According to SevenNet-0 (machine-learned potential), the (010) face of monoclinic Ba2LaNbO6 (space group C2/m) (d_slab = 9.2 Å) has a surface energy of 0.97 J/m2.